Simulation summary

## ZnAlSbTe [R3m]
r2SCAN+rVV10 results
lattice thermal conductivity along the most conductive direction at 300 K (BTE, r2SCAN): 16.90 W/(m K)

## Br6 Cs1 Ta1(21-31) slab [R-3]
r2SCAN+rVV10 results
surface formation energy: 0.18 J m⁻²

## Na2ZnSn4Ge [Cc], (010) surface
r²SCAN results
vacuum work function: 3.74 eV

## GdAu3O6 [P63mc]
r²SCAN results
remark: the magnetic order is undecided
net spin moment: 0.00 μ_B/atom

## CsZn2As2 [I4/mmm]
phonons alone in r2SCAN, at 300 K results
electron mean free path λ at 300 K (r2SCAN): 8.3 nm

## LuHfB4 [P6/mmm]
G0W0@r2SCAN results
G0W0 electron lifetime at 2 eV: 13.9 fs
G₀W₀ IMFP for 2 eV electrons: 12.6 nm
G₀W₀ IMFP for 5 eV electrons: 2.9 nm
G0W0 hole lifetime at 2 eV: 13.2 fs
hole IMFP at 2 eV (G0W0): 5.0 nm

## ordered AgIn0.5Ga0.5TeSe [C2]
r²SCAN results
incompressibility: 47 GPa

## O6 Pb1 Ta2 [Pm]
HSE06 results
theoretical energy band gap: 4.15 eV

## double perovskite Sr2AlNbO6, temperature: 300
HSE06 results
lattice part of the thermal conductivity parallel to c at 300 K (Boltzmann transport theory, HSE06 hybrid DFT): 9.38 W/(m K)

## Co1 Ga2 Ge1 Ir6 Mn2 [Immm]
r²SCAN results
cell volume per atom: 13.7 Å3/atom

## Bi2 La1 [Pnnm]
r2SCAN+rVV10 results
incompressibility: 54 GPa

## C1 O5 Y2 [Cmcm]
r²SCAN results
crystal density: 4.62 g/cc
formation energy ΔEcp relative to the most competing phases: 32 meV atom⁻¹
atomization energy per atom: 6.82 eV atom⁻¹

## O3 Sr1 Ti1 [R-3c]
HSEsol results
E_form: -3.39 eV atom⁻¹
measured: O3 Sr1 Ti1 (Pm-3m): formation enthalpy = -1680.7 kJ/mol, or -3.4839 eV/atom (298 K)

## Te1 Ti2 [P4/nmm]
r2SCAN+rVV10 results
cell volume per atom: 21.5 Å3/atom

## Se6 Si2 Sn1 Zr1 [R3]
r2SCAN+rVV10 results
shear modulus G: 17 GPa
elastic modulus (E): 42 GPa

## LiBeSb [P63mc]
r2SCAN+rVV10 results
incompressibility: 60 GPa

## MgZnSbI [P-3m1]
HSE06 results
theoretical energy band gap: 0.41 eV

## Cr1 Rh3 [P63/mmc]
r²SCAN results
cell volume per atom: 13.5 Å3/atom

## As2 Ca3 O6 [R-3]
r²SCAN results
E_form: -2.48 eV atom⁻¹

## Al6 Fe7 [P-1]
r²SCAN results
cell volume per atom: 12.2 Å3/atom

## Cd1 Cu1 Sc1 Te4 Tl2 [P3m1], temperature: 600, bands: hse06, carriers: holes, doping: 19
r2SCAN's bands fitted to HSE06's (with spin-orbit coupling) results
bandgap of the input band structure (HSE06 with SOC): 0.65 eV

## Ag1 Al1 Be2 Te4 [I-42m]
HSE06 results
theoretical energy band gap: 2.42 eV

## Ir1 P4 Pt1 [P21/c], temperature: 300
Boltzmann equation in r2SCAN results
average lattice thermal conductivity at 300 K (r2SCAN): 43.6 W/(m K)
lattice thermal conductivity along the least conductive direction at 300 K (BTE, r2SCAN): 36.88 W/(m K)
ratio of maximum to minimum directional lattice thermal conductivity at 300 K from the Boltzmann transport equation with the r2SCAN functional: 1.35
average relative linewidth ⟨Γ/ω⟩ at 300 K from the r2SCAN phonon Boltzmann equation: 0.25 %
coherence fraction κC/(κP + κC) at 300 K from r2SCAN BTE calculations: 0.25 %

## Al1 Ge1 O3(11-24) slab [P-31m]
r²SCAN results
surface formation energy: 1.60 J m⁻²

## RbHg2GaO4 [P42/n]
r2SCANh results
high-frequency dielectric constant: 2.93
frequency of the softest optical mode at the Brillouin-zone center: -21 cm-1
top of the phonon spectrum at Γ with the LO–TO correction applied: 835 cm-1

## NbGaSi [Cmcm]
rev-vdW-DF2 results
theoretical energy band gap: 0.00 eV

## Mg8 Te9 Tl2 [Pm-3m]
HSE06 results
theoretical energy band gap: 2.84 eV

## Al2 Hf5 Mo1 [R-3m]
r²SCAN results
incompressibility: 125 GPa

## CdAlSiAs3 [P21], (10-1) surface
r²SCAN results
surface formation energy: 0.57 J m⁻²

## Ba1 Gd1 O3 [R-3c]
Meep, on r2SCAN results
dense-line contrast of the mask: 99.5 %
reticle-induced offset in best focus between two pitches: 15.9 nm

## In1 K1 P1 Sb3 [Pnma]
r²SCAN results
shear modulus G: 14 GPa
elastic modulus (E): 36 GPa

## post-perovskite NaNiF3
r²SCAN results
net spin moment: 0.00 μ_B/atom
measured: NaNiF3 (phase not stated): saturation moment per atom = 0.0118 μB (in a saturating field, 77 K, weak ferromagnetic moment of canted antiferromagnet)